First-principles data

intermediate of the gas-phase ligand exchange RuCp2 + AlCl3 → RuCpCl + AlCpCl2, singlet state, old and new bonds both present by PW6B95-D3(BJ)//ωB97X-D3(BJ) (remark: not checked against measurements) → enthalpy change from the free reactants at 298 K 67.5 kJ mol⁻¹
the gas-phase dissociation VI⁻ → V⁻ + I by ωB97M-V//ωB97X-D3(BJ) (remark: not checked against measurements; includes a large, rough spin-orbit shift; a ground state's spin is unsure) → dissociation energy at 0 K 3.72 eV